Simulation summary

## AcRh in Cmcm
DFT-r2SCAN results
net magnetic moment: 0.0 μB/atom

## NiAu2Ga4Ge2 in P-3m1
DFT-PBEsol results
net magnetic moment: 0.0 μB/atom

## α-ZrMo2O8
r2SCAN+rVV10 results
net magnetic moment: 0.0 μB/atom

## Ga3IO8 in Cmmm
optB86b-vdW results
net magnetic moment: 0.0 μB/atom

## κ-Hf9Re4B
DFT-r2SCAN results
net magnetic moment: 0.0 μB/atom

## Th4CN3 in R-3m
DFT-r2SCAN results
net magnetic moment: 0.0 μB/atom

## CoNi2Ge4 in C2/m
DFT-r2SCAN results
net magnetic moment: 0.0 μB/atom

## Sr8PbZn15O24 in Pmm2
DFT-HSE06 results
net magnetic moment: 0.0 μB/atom

## GaVO3(OH)2 in P-1
r2SCAN+rVV10 results
net magnetic moment: 0.0 μB/atom

## TlInP2 in I-42d
DFT-r2SCAN results
net magnetic moment: 0.0 μB/atom

## Sr7Ca2O9 in P2/m
DFT-r2SCAN results
net magnetic moment: 0.0 μB/atom

## Ca2La3Si3 in P6_3/mcm
r2SCAN+rVV10 results
net magnetic moment: 0.0 μB/atom